With r2SCAN, we obtain for an Li atom dissolved interstitially in amorphous TeO2 (total cell charge +1, mean over cells of the lowest-energy site) (remark: a learned potential made the glass) a Bader charge of Li of 0.90 e and a net spin moment of 0.0 μB.
With r2SCAN, we obtain for a Li(Ti) center in Ti2CN in I41/amd (ordered phase of the alloy) a Bader charge of Li of 0.88 e, a magnetic moment of Li of 0 μB, a relaxation volume of -0.9 Å³, a shortest Li-C distance of 2.18 Å and a shortest Li-N distance of 2.19 Å.
Calculations on migration of the Li interstitial in divanadium nitride in P-31m with r2SCAN yield a Bader charge of Li (at the transition state) of 0.79 e, a magnetic moment of Li (at the transition state) of 0 μB, a relaxation volume (at the transition state) of 8.7 Å³, a shortest Li-N distance (at the transition state) of 1.89 Å and a shortest Li-V distance (at the transition state) of 1.99 Å.
With r2SCAN, we obtain for an Li atom dissolved interstitially in amorphous GeS2 (charge state +1, averaged over cells) (remark: a learned potential made the glass) a Bader charge of Li (at the transition state of migration) of 0.92 e, a net spin moment (at the transition state of migration) of 0.0 μB, a distance from Li to its nearest atom (at the transition state of migration) of 2.50 Å and a strain energy of the glass (at the transition state of migration) of 0.06 eV.